DFT results

Ti3MoCu2 (space group P-3m1)
functional: DFT (r2SCAN)
density of states within about 0.2 eV of the Fermi energy: 1.063 states/eV per atom
Drude plasma energy ħω_p averaged over directions: 3.748 eV
free-carrier plasma energy in the ab plane: 3.725 eV
Drude plasma frequency for light polarized along c: 3.795 eV
orientation-averaged ρλ product: 10.41 10⁻¹⁶ Ω m²
ρλ figure of merit for basal-plane transport: 10.67 10⁻¹⁶ Ω m²